Computed values

formula & functional & remark & result \\
\hline
amorphous 86HfO$_{2}$-14TiO$_{2}$ (mol%) & DFT-r2SCAN & a learned potential made the glass & static dielectric constant ε$_{0}$ 21.9 \\
Mo$_{56}$Ni$_{32}$Nb$_{12}$ glass & DFT-r2SCAN & a learned potential made the glass & mass density (ρ) 9.576 g/cm^3; average coordination number 12.6; mean bond length 2.765 Å; formation energy E$_{f}$ 0.163 eV atom⁻¹ \\
amorphous 63ZrO$_{2}$-19.2La$_{2}$O$_{3}$-17.8Al$_{2}$O$_{3}$ (mol%) & r2SCAN+rVV10 & a learned potential made the glass & mass density (ρ) 5.272 g/cm^3; modulus of elasticity 117 GPa; average cation coordination 6.14; mean bond length 2.201 Å; formation energy E$_{f}$ -3.59 eV atom⁻¹ \\
amorphous B$_{45}$N$_{38}$H$_{17}$ (2.415 g/cc) & r2SCAN+rVV10 & a learned potential made the glass & modulus of elasticity 269 GPa; average coordination number 3.47; mean bond length 1.520 Å; formation energy E$_{f}$ -0.685 eV atom⁻¹; pressure (−Tr(σ)/3) 4.9 GPa \\
amorphous 75.8SiO$_{2}$-17.4B$_{2}$O$_{3}$-6.8Li$_{2}$O (mol%) & r2SCAN with HSE06's shift & a learned potential made the glass & calculated optical gap E$_{opt}$ from Tauc extrapolation 7.64 eV; index of refraction at 633 nm 1.463 \\
amorphous Sb$_{29}$Ge$_{20}$Si$_{20}$Te$_{31}$ & r2SCAN+rVV10 & a learned potential made the glass & mass density (ρ) 5.150 g/cm^3; modulus of elasticity 34.5 GPa; average coordination number 3.17; mean bond length 2.650 Å; formation energy E$_{f}$ 0.101 eV atom⁻¹ \\
amorphous 47.9TiO$_{2}$-19.8Al$_{2}$O$_{3}$-32.3HfO$_{2}$ (mol%) & r2SCAN+rVV10 & a learned potential made the glass & mass density (ρ) 5.409 g/cm^3; modulus of elasticity 139 GPa; average cation coordination 5.53; mean bond length 1.960 Å; formation energy E$_{f}$ -3.39 eV atom⁻¹ \\
amorphous 67.5SiO$_{2}$-10.1Y$_{2}$O$_{3}$-8.3Al$_{2}$O$_{3}$-14.2TiO$_{2}$ (mol%) & DFT-r2SCAN & a learned potential made the glass & static dielectric constant ε$_{0}$ 7.32 \\
amorphous Si$_{34}$Se$_{37}$Te$_{29}$ & r2SCAN with HSE06's shift & a learned potential made the glass & index of refraction at 1550 nm 2.439 \\
amorphous Sn44Zn36Si13Ga7 oxide & DFT-r2SCAN & a learned potential made the glass & static dielectric constant ε$_{0}$ 12.8 \\
amorphous Ge$_{30}$Se$_{70}$ & r2SCAN with HSE06's shift & a learned potential made the glass & index of refraction at 1550 nm 2.399 \\
amorphous Si88Al12 oxide & DFT-r2SCAN & a learned potential made the glass & static dielectric constant ε$_{0}$ 4.01 \\
amorphous 67ZrO$_{2}$-25HfO$_{2}$-8SiO$_{2}$ (mol%) & r2SCAN with HSE06's shift & a learned potential made the glass & calculated optical gap E$_{opt}$ from Tauc extrapolation 5.15 eV; index of refraction at 633 nm 2.137 \\
amorphous Ge25Ga8Te67 & r2SCAN with HSE06's shift & a learned potential made the glass; this method failed a lab check: Tauc gap, between like materials & calculated optical gap E$_{opt}$ from Tauc extrapolation 0.586 eV \\
amorphous Sb$_{36}$As$_{19}$Ge$_{14}$Se$_{31}$ & r2SCAN with HSE06's shift & a learned potential made the glass; this method failed a lab check: Tauc gap, between like materials & calculated optical gap E$_{opt}$ from Tauc extrapolation 0.571 eV \\
amorphous Co65P19Ta16 & DFT-r2SCAN & a learned potential made the glass & mass density (ρ) 10.28 g/cm^3; average coordination number 12.1; mean bond length 2.557 Å; formation energy E$_{f}$ -0.196 eV atom⁻¹ \\